Computed values

With DFT (r2SCAN), we obtain for Au2GeMg8 (space group No. 71) an average Bader charge of Mg of 1.47 e, an average Bader charge of Au of -4.31 e and an average Bader charge of Ge of -3.16 e.
Calculations on C13H17BrO3 (space group No. 4) with r2SCAN+rVV10 yield an average Bader charge of C of 0.09 e, an average Bader charge of H of 0.14 e, an average Bader charge of O of -1.18 e and an average Bader charge of Br of -0.11 e.
Calculations on cobalt pyroarsenate (Co2As2O7) (space group No. 2) with r2SCAN+U yield an average Bader charge of Co of 1.49 e, an average Bader charge of As of 2.86 e and an average Bader charge of O of -1.24 e.
With DFT (r2SCAN), we obtain for HfPd2Zr (space group No. 38) an average Bader charge of Hf of 1.64 e, an average Bader charge of Zr of 1.63 e and an average Bader charge of Pd of -1.64 e.
Calculations on L10 IrMn with DFT (r2SCAN) yield an average Bader charge of Mn of 0.85 e and an average Bader charge of Ir of -0.85 e.
With DFT (r2SCAN), we obtain for AlHfZnZr (space group No. 119) an average Bader charge of Hf of 0.80 e, an average Bader charge of Zr of 0.88 e, an average Bader charge of Zn of -0.95 e and an average Bader charge of Al of -0.73 e.
With r2SCAN+U, we obtain for CrNaO7V2 (space group No. 5) an average Bader charge of Na of 0.89 e, an average Bader charge of Cr of 1.98 e, an average Bader charge of V of 2.30 e and an average Bader charge of O of -1.07 e.
With DFT (r2SCAN), we obtain for Ba2Zn2Al3 (space group C2/m) an average Bader charge of Ba of 1.16 e, an average Bader charge of Zn of -1.13 e and an average Bader charge of Al of -0.02 e.
Calculations on collinsite (Ca2Mg(PO4)2·2H2O) with DFT (r2SCAN) yield an average Bader charge of Ca of 1.66 e, an average Bader charge of Mg of 1.78 e, an average Bader charge of H of 0.65 e, an average Bader charge of P of 3.86 e and an average Bader charge of O of -1.54 e.
With DFT (r2SCAN), we obtain for Ir2LaNi (space group No. 166) an average Bader charge of La of 1.51 e, an average Bader charge of Ni of 0.01 e and an average Bader charge of Ir of -0.76 e.
With DFT (r2SCAN), we obtain for Zr4InC2S (space group P-6m2) an average Bader charge of Zr of 1.70 e, an average Bader charge of In of -0.96 e, an average Bader charge of C of -2.23 e and an average Bader charge of S of -1.40 e.
With DFT (r2SCAN), we obtain for Ac2Al2Ge (space group No. 63) an average Bader charge of Ac of 1.39 e, an average Bader charge of Al of -0.34 e and an average Bader charge of Ge of -2.10 e.
With DFT (r2SCAN), we obtain for Er4Ge4InNi2 (space group No. 12) an average Bader charge of Er of 1.52 e, an average Bader charge of Ni of -0.57 e, an average Bader charge of In of -0.50 e and an average Bader charge of Ge of -1.11 e.
With DFT (r2SCAN), we obtain for AgAsO3 (space group R-3) an average Bader charge of Ag of 0.71 e, an average Bader charge of As of 2.84 e and an average Bader charge of O of -1.18 e.
With DFT (r2SCAN), we obtain for AuSc2Zn (space group No. 123) an average Bader charge of Sc of 1.55 e, an average Bader charge of Au of -1.80 e and an average Bader charge of Zn of -1.31 e.
Calculations on orthorhombic CaO3V (space group No. 62) with r2SCAN+U yield an average Bader charge of Ca of 1.61 e, an average Bader charge of V of 2.21 e and an average Bader charge of O of -1.27 e.